DFT results

We ran r2SCAN+U+rVV10 on NH4Ni(HCO2)Cl2 in C2/c, #15 and found that its elastic constant (C11) is 25.4 GPa, its elastic constant (C12) is 26.8 GPa, its elastic constant (C13) is 20.1 GPa, its elastic constant (C22) is 47.7 GPa, its elastic constant (C23) is 25.4 GPa and its elastic constant (C33) is 94.0 GPa.

When CuAsCl in R-3m is calculated with r2SCAN+rVV10, the quadrupole coupling size (As) is 107 MHz, the highest NQR line (As) is 53.6 MHz, the field gradient Vzz (Cl) is -5.30 ×10²¹ V/m², the field gradient's asymmetry (Cl) is 0.00, the quadrupole coupling size (Cl) is 10.5 MHz and the highest NQR line (Cl) is 5.23 MHz.

We ran r2SCAN+rVV10 on HfY3Tl3S8 in R-3m, #166 and found that its electron density of states mass is 0.85 m_e, its effective density of conduction states at 300 K is 2e+19 per cm³, its distance to the next conduction band is 0.39 eV, its hole mass is 0.41 m_e, its hole density of states mass is 0.50 m_e and its effective density of valence states at 300 K is 8.9e+18 per cm³.

When TlRe6Se8Cl3 in P-1 is calculated with r²SCAN, the electron mass (at 11° from the normal to the bc plane) is 4.1 m_e, the electron mass (at 8° from c) is 7.5 m_e and the electron mass (at 2° from the normal to the ac plane) is 45 m_e.

We ran HSE on Mg30CuSrO32 in P4/mmm, #123 and found that its calculated band gap is 3.96 eV.

We ran r2SCAN+rVV10 on BiTbTl2S4 in P2/m, #10 and found that its electron density of states mass is 0.30 m_e, its effective density of conduction states at 300 K is 4.2e+18 per cm³, its distance to the next conduction band is 0.42 eV, its hole mass is 0.45 m_e, its hole density of states mass is 0.46 m_e and its effective density of valence states at 300 K is 7.9e+18 per cm³.

We ran r²SCAN on Sn2Rh3Mg2 in R-3m, #166 and found that its electrons per atom (filled shells, Rh 4d) is 8.6, its band centre from the Fermi level (filled shells, Rh 4d) is -2.38 eV, its electrons per atom (filled shells, Sn 5s) is 1.4, its band centre from the Fermi level (filled shells, Sn 5s) is -8.12 eV, its electrons per atom (filled shells, Sn 5p) is 2.8 and its band centre from the Fermi level (filled shells, Sn 5p) is -3.62 eV.

We ran r²SCAN on Co2Y7S2 in Imm2, #44 and found that its largest spin moment within a sphere is 1.32 μB and its best other order less best altermagnet is -0.5 meV per magnetic atom.

When C5H7BrO2Pd in P-1 is calculated with r2SCAN+rVV10, the electrons per atom (filled shells, Pd 4d) is 8.9, the band centre from the valence band top (filled shells, Pd 4d) is -1.47 eV, the electrons per atom (filled shells, H 1s) is 0.7, the band centre from the valence band top (filled shells, H 1s) is -5.61 eV, the electrons per atom (filled shells, C 2p) is 2.7 and the band centre from the valence band top (filled shells, C 2p) is -5.20 eV.

When scandium disilicide (ScSi2) in Cmcm, #63 is calculated with r²SCAN, the states at the Fermi level is 0.35 per eV per atom.

When W2MoTe2Se4 in P3m1 is calculated with r2SCAN+rVV10, the electron density of states mass is 2.0 m_e, the effective density of conduction states at 300 K is 7.2e+19 per cm³, the distance to the next conduction band is 0.00 eV, the hole mass is 1.1 m_e, the hole density of states mass is 3.0 m_e and the effective density of valence states at 300 K is 1.3e+20 per cm³.

When PuLiCs2I6 in C2/m, #12 is calculated with r2SCAN+rVV10 shifted to the HSE06 gap, the refractive index at 589 nm (along a) is 1.88, the refractive index at 589 nm (along b) is 1.89 and the refractive index at 589 nm (perpendicular to the ab plane) is 1.90.

We ran r2SCAN+rVV10 on U3In2Se6 in C2/m, #12 and found that its volume is 31.2 Å³/atom.

When Ac2CuP2O in C2/m is calculated with r2SCAN shifted to the HSE06 gap, the calculated onset above band gap is 0.21 eV, the onset of direct absorption at 10 per μm is 1.81 eV, the direct absorption at 589 nm is 20 per μm and the efficiency of an ideal solar cell 0.5 μm thick by direct absorption is 11.4 %.

When Zn4Pt3MgLa2 in P-4m2, #115 is calculated with r²SCAN, the mean Bader basin volume (La) is 21.8 Å³, the mean Bader basin volume (Mg) is 6.5 Å³, the mean Bader basin volume (Pt) is 27.0 Å³ and the mean Bader basin volume (Zn) is 16.6 Å³.

We ran r²SCAN on Sn4AgRu in I4/mcm, #140 and found that its formation energy is -0.04 eV/atom.